- V2ZrN (P4/nmm): DFT (r2SCAN) theoretical bandgap energy 0.00 eV
- AuCuCs4As2 (C2/m): B3PW91 theoretical bandgap energy 2.00 eV
- Ni2CoFe5 (I4/mmm): DFT (PBEsol) theoretical bandgap energy 0.00 eV
- IrSrGe3 (I4mm), +0.75% uniaxial deformation along [110]: DFT (PBEsol) theoretical bandgap energy 0.00 eV